compound, case, theory, remark, ¹⁷O quadrupole coupling constant (C_Q) [MHz], EFG tensor asymmetry
low-density amorphous InGaZnO4 (4.75 g/cm³), "O atom (bonded to 2 In and 2 Zn; 2.86 Å from the defect) at an O vacancy holding two H (charge +2; as one H on metal and a hydroxyl; the missing O was bonded to 1 In and 3 Zn; nearest metals Zn at 1.9 Å, In at 1.9 Å, Zn at 2.0 Å, Zn at 3.1 Å and Zn at 3.2 Å)", r²SCAN, such values missed their lab check; a learned potential made the glass, -2.52, 0.84